DFT results

Ti3N2S (space group P63/mmc) by r2SCAN (remark: metallic, and in good metals electrons carry most of the heat) => bulk over shear modulus 1.43, longitudinal sound speed 9.26 km/s, transverse sound speed 5.57 km/s, mean sound speed 6.16 km/s, Debye temperature 822 K, minimum lattice thermal conductivity 2.3 W/(m K)
Ba3Nb16O23 (space group Cmmm) by r2SCAN => bulk modulus 195 GPa